Calculated properties

formula	symmetry	case	functional	result
lithium hexafluoroarsenate	#148	T = 300 K	r2SCAN meta-GGA	intragranular κ_lat along the a axis (grain size 100 nm) 1.7 W/(m K); b-axis lattice thermal conductivity of a single 100 nm grain 1.7 W/(m K); grain-interior phonon thermal conductivity parallel to c at 100 nm grain size 1.9 W/(m K)
GdCuO3	#62	T = 300 K	r2SCAN meta-GGA	κ_ph ∥ a 6.2 W/(m K); κ_ph ∥ b 13 W/(m K); κ_L along c 8.0 W/(m K)